First-principles data

Calculations on BaRu4P4 in Cmmm with r2SCAN+rVV10 yield a volume of 21.5 Å³ per atom.

Calculations on KCuAu3Zn in P-6m2 with r²SCAN yield a volume of 19.8 Å³ per atom.

With r²SCAN, we obtain for U3BC3 in P4/mmm a volume of 14.2 Å³ per atom.

With r²SCAN, we obtain for Ag3Mn2O8 in C2/m a volume of 12.8 Å³ per atom.

Calculations on K2BaSn4 in I4/mcm with GGA-PBE yield a volume of 40.3 Å³ per atom.

With r²SCAN, we obtain for Ra2LaPaO6 in P21/c a volume of 18.5 Å³ per atom.

Calculations on Ba2CeMoO6 in Fm-3m with r²SCAN yield a volume of 15.4 Å³ per atom.

Calculations on TbPd4Cd3 in P4/mmm with r²SCAN yield a volume of 17.9 Å³ per atom.